Calculated properties

compound & symmetry & case & functional & remark & result \\
\hline
amorphous Ga-Zn oxide (Ga:Zn = 2:1) & - & Ga atom (bonded to 6 O; to 4 O without the defect; 3.06 Å from the defect) at interstitial H (charge -1; as a hydroxyl; nearest metals Ga at 2.2 Å, Ga at 2.2 Å, Zn at 2.4 Å, Ga at 2.9 Å and Ga at 3.1 Å) & DFT (r2SCAN) & such values missed their lab check; a learned potential made the glass; metals trap two of the electrons & gallium-71 quadrupolar coupling C_Q -15.9 MHz; electric-field-gradient (EFG) asymmetry η 0.71 \\
cubic scandia & Ia$\bar{3}$, No. 206 & N$_{O}$-F$_{O}$ associate, charge -1, C1 symmetry, atom: the defect's F, with 4 Sc as neighbours & DFT (r2SCAN) & - & on-site force constant along the stiffest axis (all other atoms fixed) 11.6 eV/Å²; on-site force constant along the intermediate principal axis (all other atoms fixed) 5.86 eV/Å²; self-force constant along the softest principal axis with the rest of the lattice frozen 3.11 eV/Å² \\
dissociation of adsorbed CH$_3$CNCH$_3$ into adsorbed CH$_3$N and CH$_3$C on the Al-terminated NiAl(100) surface & - & - & RPBE//rev-vdW-DF2 & not checked against measurements & reaction energy E$_{rxn}$, non-interacting separate adsorbates -0.13 eV \\
HO$_2$⁻ cleavage of the Si–N bond in Si(NH$_2$)$_2$(OH)–NH$_2$ (Si3N4 cluster model) in aqueous solution, without O–O bond scission & - & explicit solvation by 3 further H2O, 1 mol dm⁻³ etchant, by an associative mechanism & LC-ωPBE-D3(BJ)/SMD//B3LYP-D4 & this method missed its lab check; the change with temperature is unreliable; ωB97M-V's Si-N barriers are far below those from measured etch rates & log10 of the per-bond transition state theory rate in s⁻¹ at 80 °C in 1 M etchant 5.4 \\